Q: What does DFT (PBE) give for MgZnO2 (C2/m)?
A: The unit-cell edge length a is 13.22 Å, the cell parameter along the b axis is 3.043 Å, the length of lattice vector c is 6.065 Å, the crystallographic density Dx is 5.106 g/cc, the ⟨dNN⟩ is 2.129 Å and the lattice parameter β (conventional cell) is 103.3 °.

Task: estimate the DFT (PBEsol) result for TiCoNiAl (P4mm).
Answer: unit-cell edge length a 2.905 Å, length of lattice vector c 5.816 Å, crystallographic density Dx 6.512 g/cc and ⟨dNN⟩ 2.487 Å

Q: What does rev-vdW-DF2 give for MoTeO6 (Pmn2_1) (-1% (010) biaxial strain)?
A: The unit-cell edge length a is 3.742 Å, the cell parameter along the b axis is 13.70 Å, the length of lattice vector c is 3.770 Å, the crystallographic density Dx is 5.493 g/cc, the ⟨dNN⟩ is 1.840 Å and the min. O–1NN distance is 1.684 Å.

Task: estimate the DFT (PBEsol) result for CoPd (P4/mmm) (+1% (001) biaxial strain).
Answer: unit-cell edge length a 2.655 Å, length of lattice vector c 3.648 Å, crystallographic density Dx 10.68 g/cc, ⟨dNN⟩ 2.618 Å, min. Pd–1NN distance 2.618 Å and maximum first-shell bond length around palladium 2.655 Å

Q: What does DFT (PBEsol) give for Ba2ZrTiO6 (P4mm) (-1% biaxial strain in the (110) plane)?
A: The unit-cell edge length a is 5.721 Å, the length of lattice vector c is 4.126 Å, the crystallographic density Dx is 6.269 g/cc, the ⟨dNN⟩ is 2.124 Å, the min. Ti–1NN distance is 1.811 Å and the maximum first-shell bond length around titanium is 1.993 Å.

Task: estimate the DFT (PBEsol) result for ordered In0.25Ga0.25Al0.5N (P3m1) (+1% (11-20) biaxial strain).
Answer: unit-cell edge length a 3.242 Å, length of lattice vector c 21.34 Å, crystallographic density Dx 5.079 g/cc, ⟨dNN⟩ 1.938 Å, min. In–1NN distance 2.077 Å and maximum first-shell bond length around indium 2.192 Å

Task: estimate the DFT (PBEsol) result for ZrTiN2O (Cm) (at 10 GPa).
Answer: unit-cell edge length a 12.95 Å, cell parameter along the b axis 3.134 Å, length of lattice vector c 7.876 Å, crystallographic density Dx 5.838 g/cc, ⟨dNN⟩ 2.008 Å and min. N–1NN distance 1.902 Å

Q: What does PBE+D3(BJ) give for ZrSnSe4 (P2/m) (-1.5% (100) biaxial strain)?
A: The unit-cell edge length a is 6.067 Å, the cell parameter along the b axis is 3.713 Å, the length of lattice vector c is 6.610 Å, the crystallographic density Dx is 5.867 g/cc, the ⟨dNN⟩ is 2.689 Å and the min. Se–1NN distance is 2.679 Å.